Computed values

copper nickel oxide CuNiO4, atomically thin sheet, in-plane strain: +1%, biaxial by PBEsol -> DOS within ~0.2 eV of E_F 0.546 states/eV per atom, spin polarization near the Fermi level 48.34 %, maximum atom-resolved spin moment 0.272 μ_B, strain energy 1.697 meV atom⁻¹, average in-plane stress (tensile positive) 1.411 N/m
hexagonal close-packed Ru, biaxial ε_∥ = -1.6%, (10-10) plane by rSCAN -> DOS within ~0.2 eV of E_F 0.770 states/eV per atom, ⟨v_F⟩ 7.098 10⁵ m/s